DFT results

We ran LDA on the (100) surface of GaPtCoTi (I$\bar{4}$m2, tetragonal) (slab thickness = 3.9 Å) (remark: doubtful: it includes the strain energy of another functional's geometry) and found that its surface energy γ is 2.45 J m-2.

When the (11$\bar{2}$0) surface of V$_3$TiC$_2$P$_2$ (P3m1, trigonal) (slab thickness = 7.6 Å) is calculated with LDA (remark: doubtful: it includes the strain energy of another functional's geometry), the surface energy γ is 3.05 J m-2.